Q: What does r2SCAN give for copper manganese oxide (Cu₂Mn₂O₇) (space group C2/c)?
A: The mean spins with what they induce (Cu) is 0.74 μB and the mean spins with what they induce (Mn) is 1.57 μB.

Task: estimate the r2SCAN result for MgZnGa5 (space group P4/mmm).
Answer: elastic constant (C44) 3.9 GPa

Task: estimate the r2SCAN+SOC result for intermetallic Cr₅Fe₃ (space group Cmmm).
Answer: magnetic anisotropy constant 0.41 MJ/m³ and magnetic anisotropy energy 0.032 meV per magnetic atom

Q: What does r2SCAN give for intermetallic V₃Cr₃Sn₂ (space group R32)?
A: The Curie Weiss temperature is -3000 K.

Task: estimate the r2SCAN+U result for CaCoO(AsO₄) (space group P2₁2₁2₁).
Answer: elastic constant (C44) 48.3 GPa, elastic constant (C55) 47.7 GPa and elastic constant (C66) 46.3 GPa

Q: What does r2SCAN+rVV10 give for a bilayer with GeBi₂Te₄ on top of ZnPS₃?
A: The interface dipole is 0.061 eV.

Task: estimate the r2SCAN result for 197Au Mössbauer spectroscopy of Cu₂AuPS₄ (space group I4̄2m).
Answer: quadrupole splitting (Au) 2.15 mm/s, field gradient Vzz (Au) 20.3 ×10²¹ V/m² and field gradient's asymmetry (Au) 0.00

Q: What does GW (G₀W₀@r2SCAN) give for tetragonal lanthanum oxyfluoride?
A: The calculated least direct gap is 7.18 eV, the calculated band gap with spin-orbit coupling is 7.06 eV and the calculated least direct gap with spin-orbit coupling is 7.18 eV.

Task: estimate the r2SCAN result for intermetallic MoFePt₂ (space group I4/mmm).
Answer: field gradient Vzz (Pt) -5.04 ×10²¹ V/m² and field gradient's asymmetry (Pt) 0.00

Task: estimate the r2SCAN result for 197Au Mössbauer spectroscopy of lanthanum yttrium gold silicide (LaYAuSi₃) (space group Fmmm).
Answer: quadrupole splitting (Au) 0.95 mm/s, field gradient Vzz (Au) 8.57 ×10²¹ V/m² and field gradient's asymmetry (Au) 0.55

Task: estimate the r2SCAN+rVV10 shifted to the HSE06 gap result for rubidium gold oxide (Rb₂AuO₂) (space group I4/mmm).
Answer: onset of direct absorption at 10 per μm 2.09 eV and direct absorption at 589 nm 11 per μm

Q: What does r2SCAN give for rubidium calcium mercury fluoride (Rb₃CaHg₂F₉) (space group P3̄m1)?
A: The quadrupole coupling size (Hg) is 3.25 MHz and the highest NQR line (Hg) is 1.62 MHz.

Q: What does r2SCAN+SOC give for CrNi15Sb4 (space group P4/mmm)?
A: The orbital moments (spins along c, Cr) is 0.018 μB and the orbital moments (spins along a, Cr) is 0.016 μB.

Task: estimate the r2SCAN with HSE06 band edges result for an aluminum atom occupying a germanium lattice site (Al_Ge) in CaGeO₃ (calcium metagermanate) (space group P1̄) (Wyckoff position 2i (0.48, 0.44, 0.81), at the chemical potential limit that most favours the defect) (remark: further charges may be stable).
Answer: formation energy with Fermi level at valence band top (charge 0) 2.82 eV and formation energy with Fermi level at valence band top (charge -1) 4.08 eV

Task: estimate the r2SCAN result for bixbyite gadolinia (calculated at 300 K).
Answer: lattice thermal conductivity 11 W/(m K) and lattice thermal diffusivity 4.9 mm²/s
In the lab, it shows a thermal conductivity of 0.1 W/(cm K).

Task: estimate the r2SCAN+SOC result for cubic Laves phase LaRu₂.
Answer: magnetic anisotropy constant 1.35 MJ/m³ and magnetic anisotropy energy 0.32 meV per magnetic atom